Sc2TiB6 (#191), (10-10) facet, film thickness 4.6 Å / r2SCAN+D3(BJ)-ATM / DOS near EF (about ±0.2 eV): 0.331 states/eV per atom
RhAs (#62), (100) facet, film thickness 14.1 Å / r2SCAN+rVV10 / DOS near EF (about ±0.2 eV): 0.537 states/eV per atom
TiRh2 (#65), (100) facet, film thickness 7.6 Å / HISS+SOC / DOS near EF (about ±0.2 eV): 0.407 states/eV per atom
NbRh5, (100)-oriented slab, roughly 8 angstroms thick / DFT (LDA) / DOS near EF (about ±0.2 eV): 1.359 states/eV per atom
Fe4PdNi5 (Pmmm), (110) surface, 6.1 Å film / DFT (r2SCAN) / DOS near EF (about ±0.2 eV): 0.801 states/eV per atom / electron spin polarization in an energy window around EF: -68.14 % / highest spin magnetic moment among all atomic sites: 3.109 μ_B
W2Ga2Al7, (010)-oriented slab, roughly 12 angstroms thick, using the ordered phase's crystallographic axes / DFT (PBEsol) / DOS near EF (about ±0.2 eV): 0.521 states/eV per atom
Mg3AuAg2 (P4/mmm) / r2SCAN+rVV10 / DOS near EF (about ±0.2 eV): 0.279 states/eV per atom
CaZnGe (#189), (10-10) facet, film thickness 17.9 Å / DFT (r2SCAN) / DOS near EF (about ±0.2 eV): 0.171 states/eV per atom
ZrAu2Ga (Fm-3m), (110) surface, 4.6 Å film / DFT (r2SCAN) / DOS near EF (about ±0.2 eV): 0.748 states/eV per atom
LaAg5Zn7 (#5), (100) facet, film thickness 4.6 Å / DFT (PBEsol) / DOS near EF (about ±0.2 eV): 0.556 states/eV per atom
InGa3PSb3 (#1) / DFT (r2SCAN) / DOS near EF (about ±0.2 eV): 0.021 states/eV per atom
ZrNbCGe (#164) / DFT (r2SCAN) / DOS near EF (about ±0.2 eV): 0.369 states/eV per atom
Pd2Ni (#139) / DFT (PBEsol) / DOS near EF (about ±0.2 eV): 1.507 states/eV per atom / ⟨vF⟩: 2.920 10⁵ m/s / electron spin polarization in an energy window around EF: -70.98 % / highest spin magnetic moment among all atomic sites: 0.909 μ_B
HfNiGe (#186) / WC / DOS near EF (about ±0.2 eV): 0.244 states/eV per atom
PbNbF6 (#225), (110) facet, film thickness 9.4 Å / r2SCAN+SOC (remark: doubtful: this method may have relaxed the cell to another structure than the given one) / DOS near EF (about ±0.2 eV): 0.554 states/eV per atom
TiRuRhAl (F-43m), (110) surface, 6.4 Å film / DFT (r2SCAN) / DOS near EF (about ±0.2 eV): 0.603 states/eV per atom
Sc3AsS2 (#164), (10-10) facet, film thickness 6.4 Å / DFT (r2SCAN) / DOS near EF (about ±0.2 eV): 0.432 states/eV per atom
VMoSi (#189), (10-10) facet, film thickness 5.7 Å / hybrid DFT (HSE06) / DOS near EF (about ±0.2 eV): 0.616 states/eV per atom
LaRuIrB2 (#119), (100) facet, film thickness 5.9 Å / hybrid DFT (HSE06) (remark: doubtful) / DOS near EF (about ±0.2 eV): 0.384 states/eV per atom
Li2PtAl (#216), (110) facet, film thickness 10.6 Å / DFT (r2SCAN) / DOS near EF (about ±0.2 eV): 0.329 states/eV per atom
Y2PtGa2 (C2/m), (010) surface, 4.3 Å film / DFT (PBEsol) / DOS near EF (about ±0.2 eV): 0.920 states/eV per atom
Sc3Zn4Al2 (C2/m) / HSE03 / DOS near EF (about ±0.2 eV): 0.552 states/eV per atom
Ni2CuIn2, (11-20)-oriented slab, ~8 Å thick, indexed on the ordered crystal's axes, outermost In replaced by Sn / DFT (r2SCAN) / DOS near EF (about ±0.2 eV): 0.633 states/eV per atom
SrLaZn2Si2 (#164) / WC / DOS near EF (about ±0.2 eV): 0.411 states/eV per atom / Voigt–Reuss–Hill shear modulus: 50.72 GPa / VRH-averaged elastic modulus E: 121.8 GPa / second-order elastic constant C11: 159.3 GPa / second-order elastic constant C12: 30.45 GPa / second-order elastic constant C13: 38.19 GPa